Computed values

Q: What does r²SCAN give for K2NaCr3H12 (space group #53)?
A: The highest magnetic moment on any atom is 2.12 μ_B, the magnetisation μ_0M is 0.00 T and the magnetic energy difference ΔE = E_other − E_FM (lowest-energy other order) is -111.3 meV per magnetic atom.

Task: estimate the r2SCAN+rVV10 result for Mn2Au3Sb3 (space group #144).
Answer: highest magnetic moment on any atom 4.24 μ_B, magnetisation μ_0M 0.53 T, spin polarization ratio at the Fermi energy (absolute value) 34 % and magnetic energy difference ΔE = E_other − E_FM (lowest-energy other order) 63 meV per magnetic atom

Task: estimate the r2SCAN+U result for MgMn3O4 (space group #186).
Answer: highest magnetic moment on any atom 4.04 μ_B, magnetisation μ_0M 0.00 T and magnetic energy difference ΔE = E_other − E_FM (lowest-energy other order) -106 meV per magnetic atom

Q: What does r2SCAN+rVV10 give for GaCrGeS5 (space group Pnma) (remark: the magnetic order is undecided)?
A: The highest magnetic moment on any atom is 2.75 μ_B, the magnetisation μ_0M is 0.20 T and the magnetic energy difference ΔE = E_other − E_FM (lowest-energy other order) is 0.0 meV per magnetic atom.

Task: estimate the r²SCAN result for Ni2Au (space group #71) (remark: the magnetic order is undecided).
Answer: highest magnetic moment on any atom 0.75 μ_B, magnetisation μ_0M 0.00 T, spin polarization ratio at the Fermi energy (absolute value) 0.00 % and magnetic energy difference ΔE = E_other − E_FM (lowest-energy other order) -3 meV per magnetic atom

Q: What does r²SCAN give for TiTaCr (space group Imma)?
A: The highest magnetic moment on any atom is 1.55 μ_B, the magnetisation μ_0M is 0.00 T, the spin polarization ratio at the Fermi energy (absolute value) is 0.00 % and the magnetic energy difference ΔE = E_other − E_FM (lowest-energy other order) is -40.1 meV per magnetic atom.

Task: estimate the r²SCAN result for Y5Si2 (space group #12).
Answer: highest magnetic moment on any atom 0.24 μ_B, magnetisation μ_0M 0.00 T and spin polarization ratio at the Fermi energy (absolute value) 0.00 %

Task: estimate the r2SCAN+U result for MnFeF5 (space group #51).
Answer: highest magnetic moment on any atom 4.06 μ_B, magnetisation μ_0M 0.00 T and magnetic energy difference ΔE = E_other − E_FM (lowest-energy other order) -84 meV per magnetic atom

Task: estimate the r2SCAN+U+rVV10 result for FeScSb2O6 (space group #14).
Answer: highest magnetic moment on any atom 3.92 μ_B, magnetisation μ_0M 0.00 T and magnetic energy difference ΔE = E_other − E_FM (lowest-energy other order) -12 meV per magnetic atom

Task: estimate the r²SCAN result for RuO(OH) (space group #31).
Answer: highest magnetic moment on any atom 0.63 μ_B, magnetisation μ_0M 0.35 T, spin polarization ratio at the Fermi energy (absolute value) 100 % and magnetic energy difference ΔE = E_other − E_FM (lowest-energy other order) 23 meV per magnetic atom

Task: estimate the GGA-PBEsol result for Ti2Cr2GaC3 (space group P63/mmc).
Answer: highest magnetic moment on any atom 0.57 μ_B, magnetisation μ_0M 0.00 T, spin polarization ratio at the Fermi energy (absolute value) 0.00 % and magnetic energy difference ΔE = E_other − E_FM (lowest-energy other order) -8 meV per magnetic atom

Q: What does r²SCAN give for FeNb5O14 (space group #2)?
A: The highest magnetic moment on any atom is 3.42 μ_B, the magnetisation μ_0M is 0.00 T and the magnetic energy difference ΔE = E_other − E_FM (lowest-energy other order) is -459 meV per magnetic atom.

Task: estimate the r2SCAN+rVV10 result for IrO3F (space group P-1) (remark: the magnetic order is undecided).
Answer: highest magnetic moment on any atom 0.48 μ_B, magnetisation μ_0M 0.00 T, spin polarization ratio at the Fermi energy (absolute value) 0.00 % and magnetic energy difference ΔE = E_other − E_FM (lowest-energy other order) -2 meV per magnetic atom

Task: estimate the r2SCAN+rVV10 result for RhOSe (space group #147) (remark: the magnetic order is undecided).
Answer: highest magnetic moment on any atom 0.20 μ_B, magnetisation μ_0M 0.05 T, spin polarization ratio at the Fermi energy (absolute value) 22 % and magnetic energy difference ΔE = E_other − E_FM (lowest-energy other order) 0.0 meV per magnetic atom

Q: What does r²SCAN give for Li2MnGa (space group #216)?
A: The highest magnetic moment on any atom is 4.07 μ_B, the magnetisation μ_0M is 0.78 T, the spin polarization ratio at the Fermi energy (absolute value) is 88 % and the magnetic energy difference ΔE = E_other − E_FM (lowest-energy other order) is 50.6 meV per magnetic atom.

Task: estimate the HSE result for Cs3CoFe3O8 (space group P1).
Answer: highest magnetic moment on any atom 3.70 μ_B, magnetisation μ_0M 0.00 T and magnetic energy difference ΔE = E_other − E_FM (lowest-energy other order) -496 meV per magnetic atom

Task: estimate the vdW-DF-cx result for cubic CoSe2 (space group Pa-3) (remark: the magnetic order is undecided).
Answer: highest magnetic moment on any atom 0.32 μ_B, magnetisation μ_0M 0.09 T, spin polarization ratio at the Fermi energy (absolute value) 16 % and magnetic energy difference ΔE = E_other − E_FM (lowest-energy other order) 3 meV per magnetic atom

Q: What does r²SCAN give for ScNi2Si3 (space group I4/mmm) (remark: the magnetic order is undecided)?
A: The highest magnetic moment on any atom is 0.34 μ_B, the magnetisation μ_0M is 0.05 T, the spin polarization ratio at the Fermi energy (absolute value) is 4 % and the magnetic energy difference ΔE = E_other − E_FM (lowest-energy other order) is 0.0 meV per magnetic atom.

Q: What does r²SCAN give for Fe24AsS23 (space group #99)?
A: The highest magnetic moment on any atom is 2.96 μ_B, the magnetisation μ_0M is 0.00 T and the spin polarization ratio at the Fermi energy (absolute value) is 0.00 %.

Q: What does HSE give for BaMn3S4 (space group #13)?
A: The highest magnetic moment on any atom is 4.22 μ_B, the magnetisation μ_0M is 0.00 T and the magnetic energy difference ΔE = E_other − E_FM (lowest-energy other order) is -219 meV per magnetic atom.

Task: estimate the r²SCAN result for BaMnNi3ZnGaGeAs (space group #129).
Answer: highest magnetic moment on any atom 3.87 μ_B, magnetisation μ_0M 0.00 T, spin polarization ratio at the Fermi energy (absolute value) 0.00 % and magnetic energy difference ΔE = E_other − E_FM (lowest-energy other order) -428 meV per magnetic atom

Q: What does r2SCAN+U give for Mg4CoFe10O20 (space group #15)?
A: The highest magnetic moment on any atom is 3.96 μ_B, the magnetisation μ_0M is 0.22 T and the magnetic energy difference ΔE = E_other − E_FM (lowest-energy other order) is -190 meV per magnetic atom.

Q: What does r2SCAN+U give for HfTi3O5 (space group #2)?
A: The highest magnetic moment on any atom is 1.22 μ_B and the magnetisation μ_0M is 0.00 T.

Q: What does r²SCAN give for FeNi2Au (space group #2) (remark: the magnetic order is undecided)?
A: The highest magnetic moment on any atom is 3.19 μ_B, the magnetisation μ_0M is 1.03 T, the spin polarization ratio at the Fermi energy (absolute value) is 46 % and the magnetic energy difference ΔE = E_other − E_FM (lowest-energy other order) is 0.0 meV per magnetic atom.

Task: estimate the r2SCAN+U result for Cu2Cd3O5 (space group #14).
Answer: highest magnetic moment on any atom 0.65 μ_B, magnetisation μ_0M 0.00 T, spin polarization ratio at the Fermi energy (absolute value) 0.00 % and magnetic energy difference ΔE = E_other − E_FM (lowest-energy other order) -31 meV per magnetic atom

Q: What does r²SCAN give for Chevrel-phase NiMo6Te8 (space group #2)?
A: The highest magnetic moment on any atom is 0.87 μ_B, the magnetisation μ_0M is 0.00 T and the spin polarization ratio at the Fermi energy (absolute value) is 0.00 %.

Q: What does r²SCAN give for K3Rh2 (space group #143) (remark: the magnetic order is undecided)?
A: The highest magnetic moment on any atom is 0.14 μ_B, the magnetisation μ_0M is 0.00 T, the spin polarization ratio at the Fermi energy (absolute value) is 0.00 % and the magnetic energy difference ΔE = E_other − E_FM (lowest-energy other order) is 0.0 meV per magnetic atom.

Task: estimate the r²SCAN result for Ni2Pd11Sn3 (space group #123) (remark: the magnetic order is undecided).
Answer: highest magnetic moment on any atom 1.11 μ_B, magnetisation μ_0M 0.15 T, spin polarization ratio at the Fermi energy (absolute value) 44 % and magnetic energy difference ΔE = E_other − E_FM (lowest-energy other order) 0.1 meV per magnetic atom

Task: estimate the r2SCAN+U result for Sr3Ti2ReO9 (space group #164).
Answer: highest magnetic moment on any atom 1.17 μ_B, magnetisation μ_0M 0.00 T and magnetic energy difference ΔE = E_other − E_FM (lowest-energy other order) -141 meV per magnetic atom

Task: estimate the r²SCAN result for Zn3CoTaN4 (space group P21/c).
Answer: highest magnetic moment on any atom 1.62 μ_B, magnetisation μ_0M 0.00 T and spin polarization ratio at the Fermi energy (absolute value) 0.00 %

Q: What does r²SCAN give for CoNi3Ge2 (space group #164)?
A: The highest magnetic moment on any atom is 1.50 μ_B, the magnetisation μ_0M is 0.00 T, the spin polarization ratio at the Fermi energy (absolute value) is 0.00 % and the magnetic energy difference ΔE = E_other − E_FM (lowest-energy other order) is -13 meV per magnetic atom.

Q: What does GGA-PBEsol give for CoTiN (space group #129) (remark: the magnetic order is undecided)?
A: The highest magnetic moment on any atom is 1.56 μ_B, the magnetisation μ_0M is 0.61 T, the spin polarization ratio at the Fermi energy (absolute value) is 14 % and the magnetic energy difference ΔE = E_other − E_FM (lowest-energy other order) is 2 meV per magnetic atom.